Simulation summary

According to r2SCAN, Sn₃RhLa (space group #107) has a cell length a of 4.784 Å and a cell parameter along the c axis of 10.96 Å. At the HSE12s level, Ag₇Au₂ (space group #189) shows a density of electronic states g(E) within roughly 0.2 eV on either side of the Fermi level of 0.239 states/eV per atom.